Q: What does mBEEF give for Cu2VS4 in P-42m (+1.6% (001) biaxial strain)?
A: The average DOS within approximately ±0.2 eV of the Fermi level is 0.797 states/eV per atom.

Task: estimate the GW (G₀W₀@PBEsol) result for Sr2BaPbTe4 in P2/m.
Answer: computed smallest direct gap 2.737 eV

Task: estimate the r²SCAN result for W2GaC in P63/mmc.
Answer: lowest Γ-point phonon frequency excluding acoustic modes (imaginary reported as negative) 59.90 cm⁻¹

Q: What does RS-DDH give for BeSe in P42/mnm?
A: The computed band gap is 3.98 eV.
As measured, BeSe (F-43m) has a band gap of 4.2 eV.

Task: estimate the PBEsol result for TaW3Si8 in Pmmm.
Answer: lowest Γ-point phonon frequency excluding acoustic modes (imaginary reported as negative) 140.5 cm⁻¹, electron-phonon coupling constant λ 0.209 and electronic mean free path ℓ at room temperature 12.18 nm

Task: estimate the r²SCAN result for In5GaAs3Bi3 in P3m1.
Answer: average DOS within approximately ±0.4 eV of the Fermi level 0.099 states/eV per atom

Task: estimate the r²SCAN result for Fr2Ag5AuS4 in C2/m.
Answer: S-wave velocity of the polycrystalline material 1.095 km s⁻¹ and Debye temperature ΘD from the average sound velocity 114.1 K

Task: estimate the r²SCAN result for Mg2LaTaSe6 in R-3.
Answer: harmonic mean of the directional hole effective masses 0.280 m₀

Task: estimate the PBEsol result for Sc2SbS in R3m (remark: without LO-TO splitting).
Answer: highest-frequency Γ mode without LO–TO splitting 275 cm⁻¹

Q: What does SOGGA give for Ni4CuAgAl6 in C2/m?
A: The average DOS within approximately ±0.4 eV of the Fermi level is 0.291 states/eV per atom.

Task: estimate the HSE06 result for CaYCuAl in F-43m (on the lattice of CaYCuGa).
Answer: lowest Γ-point phonon frequency excluding acoustic modes (imaginary reported as negative) 76.44 cm⁻¹

Q: What does r²SCAN give for Sc4PAsBi2 in P2/m (+3.6% shear deformation between [010] and [001]) (remark: without LO-TO splitting)?
A: The highest-frequency Γ mode without LO–TO splitting is 284 cm⁻¹.